α-quartz SiO2, lithium–tin complex (Li_i–Sn_Si), in the q = +1 charge state
functional: DFT-r2SCAN
remark: such values missed their lab check
initial-state O 1s binding-energy shift from the perfect crystal (mean over 2 atoms 1.4 Å from the defect's centre): 1.33 eV
initial-state Si 2p binding-energy shift from the perfect crystal (mean over 2 atoms 2.8 Å from the defect's centre): 0.79 eV
initial-state O 1s binding-energy shift from the perfect crystal (mean over 2 atoms 2.9 Å from the defect's centre): 1.08 eV
initial-state O 1s binding-energy shift from the perfect crystal (mean over 2 atoms 3.2 Å from the defect's centre): 1.42 eV
initial-state O 1s binding-energy shift from the perfect crystal (mean over 2 atoms 3.6 Å from the defect's centre): 0.81 eV
initial-state Si 2p binding-energy shift from the perfect crystal (mean over 2 atoms 3.8 Å from the defect's centre): 0.62 eV

alpha-Al2O3, hydrogen–carbon complex (H_i–C_Al), in the q = +2 charge state
functional: DFT-r2SCAN
remark: such values missed their lab check
initial-state O 1s binding-energy shift from the perfect crystal (mean over 2 atoms 6.1 Å from the defect's centre): 1.06 eV

baddeleyite (ZrO2), carbon–carbon complex (CO–CO), defect charge +2, O site with CN = 3, host d(O–Zr) = 2.05–2.16 Å
functional: DFT-r2SCAN
remark: such values missed their lab check
initial-state O 1s binding-energy shift from the perfect crystal (one atom 2.7 Å from the defect's centre, the 3rd highest in value of 3 sorts there): 0.20 eV
initial-state O 1s binding-energy shift from the perfect crystal (one atom 2.7 Å from the defect's centre, the 2nd highest in value of 3 sorts there): 0.32 eV
initial-state O 1s binding-energy shift from the perfect crystal (one atom 2.7 Å from the defect's centre, the highest in value of 3 sorts there): 0.62 eV
initial-state O 1s binding-energy shift from the perfect crystal (one atom 2.9 Å from the defect's centre, the lower in value of 2 sorts there): 0.23 eV
initial-state O 1s binding-energy shift from the perfect crystal (one atom 2.9 Å from the defect's centre, the higher in value of 2 sorts there): 0.37 eV
initial-state O 1s binding-energy shift from the perfect crystal (one atom 3.2 Å from the defect's centre, the 3rd highest in value of 3 sorts there): 0.28 eV

baddeleyite-type HfO2, sulfur–carbon complex (SO–CO), O site (4 × Hf, 2.14–2.25 Å) + O site (3 × Hf, 2.04–2.14 Å), q = -2
functional: DFT-r2SCAN
remark: such values missed their lab check
initial-state O 1s binding-energy shift from the perfect crystal (one atom 2.3 Å from the defect's centre): -0.52 eV
initial-state O 1s binding-energy shift from the perfect crystal (one atom 3.1 Å from the defect's centre): -0.74 eV
initial-state O 1s binding-energy shift from the perfect crystal (mean over 2 atoms 3.7 Å from the defect's centre, the lower in value of 2 sorts there): -0.49 eV
initial-state O 1s binding-energy shift from the perfect crystal (one atom 3.7 Å from the defect's centre, the higher in value of 2 sorts there): -0.32 eV
initial-state O 1s binding-energy shift from the perfect crystal (one atom 4.0 Å from the defect's centre, the 3rd highest in value of 3 sorts there): -0.66 eV
initial-state O 1s binding-energy shift from the perfect crystal (one atom 4.0 Å from the defect's centre, the 2nd highest in value of 3 sorts there): -0.46 eV

monoclinic Ga2O3, vacancy–germanium complex (VGa–GeGa), defect charge -2, Ga site with CN = 4, host d(Ga–O) = 1.84–1.87 Å
functional: DFT-r2SCAN
remark: such values missed their lab check
initial-state O 1s binding-energy shift from the perfect crystal (mean over 4 atoms 1.9 Å from the defect's centre, the lower in value of 2 sorts there): -0.92 eV
initial-state O 1s binding-energy shift from the perfect crystal (mean over 2 atoms 1.9 Å from the defect's centre, the higher in value of 2 sorts there): -0.85 eV
initial-state O 1s binding-energy shift from the perfect crystal (mean over 2 atoms 3.8 Å from the defect's centre): -2.02 eV

bixbyite In2O3, hydrogen–zinc complex (H_i–Zn_In), defect charge 0, In site with CN = 6, host d(In–O) = 2.13–2.23 Å
functional: DFT-r2SCAN
remark: such values missed their lab check
initial-state O 1s binding-energy shift from the perfect crystal (one atom 4.0 Å from the defect's centre): 0.19 eV
initial-state O 1s binding-energy shift from the perfect crystal (one atom 4.1 Å from the defect's centre, the lower in value of 2 sorts there): 0.04 eV
initial-state O 1s binding-energy shift from the perfect crystal (one atom 4.1 Å from the defect's centre, the higher in value of 2 sorts there): 0.19 eV

monoclinic InGaZnO4 (P2/m), gallium-site platinum (PtGa), Ga/Zn row ordering, q = -1
functional: DFT-r2SCAN
remark: such values missed their lab check
initial-state O 1s binding-energy shift from the perfect crystal (mean over 2 atoms 2.0 Å from the defect's centre): -0.40 eV
initial-state O 1s binding-energy shift from the perfect crystal (one atom 2.1 Å from the defect's centre, the lower in value of 2 sorts there): 0.00 eV
initial-state O 1s binding-energy shift from the perfect crystal (one atom 2.1 Å from the defect's centre, the higher in value of 2 sorts there): 0.22 eV
initial-state O 1s binding-energy shift from the perfect crystal (one atom 2.7 Å from the defect's centre): -1.34 eV
initial-state O 1s binding-energy shift from the perfect crystal (one atom 3.5 Å from the defect's centre): -0.33 eV
initial-state O 1s binding-energy shift from the perfect crystal (mean over 2 atoms 4.1 Å from the defect's centre): -0.58 eV